Simulation summary

| Crystal | System | Functional | Remark | κ_lat at 300 K with the defect modeled as a pure force-constant perturbation [W/(m K)] |
|---|---|---|---|---|
| 4H-silicon carbide | Ba-on-Si substitution (BaSi), 4H, Si(k) site, q = -2, defect concentration 1×10²⁰ cm⁻³, free-carrier scattering neglected, directionally averaged | PBEsol (partly with r2SCAN force constants) + T-matrix and Boltzmann transport | the same calculation in r2SCAN missed its lab check on dopants that give free carriers; the defect's scattering is probably a little low; from a small supercell, whose images affect the defect strongly | 165 |